DFT results

We ran DFT (PBEsol) on NbIrCo (Cmcm) and found that its V/N is 14 A^3/atom. We ran DFT (r2SCAN) on Os_Ru in Ca2Ru2O7 (Fd-3m) (1 in 8) (remark: doubtful: the cells may be in different spin or electronic states, so their differences needn't come from the stated change) and found that its DOS within ~0.4 eV of E_F is 0.348 states/eV per atom. We ran hybrid DFT (HSE06) on GdPd2SiGe (Cmcm) and found that its ΔH_f is -1.0 eV/atom. We ran r²SCAN+SOC on neutral Li_i in Ba3Sc2O7 (I4/mmm) (60-atom cell) (remark: doubtful: a missing or small moment may come from starting with too little spin, or none) and found that its DOS within ~0.4 eV of E_F is 0.906 states/eV per atom. We ran sX-LDA on HgIn2PbCl4(0 1 0) surface (C2/m) (10.8 Å film) and found that its conduction band minimum below the vacuum level is 3.4 eV. We ran hybrid DFT (HSE06) on neutral Se_Cu in CsCuZnSe2 (Cmme) (30-atom cell) (remark: doubtful: a hybrid seldom loses a moment, so this one has probably kept a false state from its start) and found that its theoretical largest spacing between adjacent energy levels near the Fermi level is 2.470 eV, its theoretical electronic gap between occupied and empty levels is 0.000 eV, its total spin magnetic moment of the cell is 0.000 μ_B and its largest local spin magnetic moment μ_spin is 0.000 μ_B. We ran DFT (r2SCAN) on neutral Ti_W (next to 2 Ti and 6 W) in Ti3W5 (C2/m) (24-atom cell, Ti-rich) and found that its formation energy is 0.1 eV. When Sr3Al2SnO9 (P-3m1) is calculated with DFT (PBEsol), the ΔH_f is -2.6 eV/atom.